First-principles data

## ScPtBiO6 in P42nm, #102, temp. 300 K
r²SCAN results
cubic-to-harmonic force ratio in percent at classical thermal displacements: 14
percent 4-phonon contribution to τ⁻¹ of heat-carrying phonons: 7
coherence contribution to lattice thermal conductivity in percent: 2